[DFT-LDA] potassium gallium bismuth oxide (K2GaBiO4) in P2/m, #10: calculated band-gap energy = 1.30 eV
[rev-vdW-DF2] indium aluminum selenide (In3AlSe6) in R3, #146, -1.5% biaxial strain in the (0001) plane: density of states within about 0.2 eV of the Fermi energy = 0.111 states/eV per atom
[DFT (r2SCAN)] zinc-blende CdTe in F-43m, +1.12% shear strain between [001] and [110] (remark: doubtful): static relative permittivity = 10.7 [experiment: unstrained CdTe (zincblende, F-43m): static permittivity 10.2 (300 K)]
[DFT (r2SCAN)] NaSe2F2 in C2/m, #12 (remark: without LO-TO splitting): top zone-centre optical mode = 413 cm^-1
[DFT (r2SCAN)] iridium ruthenium platinum oxide (IrRuPt2O8) in Immm, #71 (remark: doubtful: two programs disagree under PBEsol): highest spin moment of any atom = 0.986 Bohr magnetons
[DFT (PBEsol)] BiInS3 in P21/m: lowest zone-centre optic mode frequency (negative when imaginary) = 40.03 cm^-1, average κL at 300 K = 1.912 W/m-K, average κL at 300 K (isotopically pure) = 1.912 W/m-K
[r2SCAN+D3(BJ)] Ga3AlN2As2 in Fmm2: density of states within about 0.2 eV of the Fermi energy = 0.127 states/eV per atom
[hybrid DFT (HSE06)] titanium ruthenium iron germanide (TiRuFeGe) in F-43m, #216, +3% uniaxial strain along [001], other dimensions held: calculated minimum vertical band gap = 1.361 eV, elastic strain energy = 14.42 meV per atom, stress along the uniaxial loading direction (positive for tension) = 11.61 GPa
[PET-OMat-S (machine-learned potential)] Be2Zn3CdSe2Te4 in C2, #5: cell volume per atom = 26.1 Å³ per atom
[PET-MAD-S 1.6 (machine-learned potential)] Ba2PbSnSe3S in Pm, #6, on the lattice of Ba2CaSnSe3S (remark: without LO-TO splitting): top zone-centre optical mode = 199 cm^-1
[PET-OMat-S (machine-learned potential)] Mn2InB2 in Cmmm: bulk elastic modulus = 153 GPa
[DFT-LDA] nickel aluminum fluoride (NiAlF6) in C2/m, #12, on the lattice of PtAlF6: net spin moment = 0.12 μB per atom
[DFT (r2SCAN)] Ti4SiGe3 in Cm, #8, on the lattice of Sn4SiGe3: mean nearest-neighbour distance = 2.568 Å, mean distance d_avg of the 4 nearest atoms from the Ti site = 2.659 Å
[HISS] thallium bismuth sulfide in R3m, #160 (remark: without LO-TO splitting): top zone-centre optical mode = 259 cm^-1
[DFT (r2SCAN)] silver indium gallium sulfide (Ag3InGa2S6) in C2/m, #12: mean electronic dielectric constant ε∞ = 7.004, isotropically averaged refractive index n(λ → ∞) = 2.646
[DFT (PBEsol)] tantalum carbide (Ta3C2) in R-3c, #167: density of states within about 0.2 eV of the Fermi energy = 0.472 states/eV per atom, GH = 153.9 GPa, E_VRH = 394.2 GPa, elastic stiffness coefficient c11 = 497.4 GPa, elastic stiffness coefficient c12 = 188.8 GPa, elastic stiffness coefficient c13 = 206.9 GPa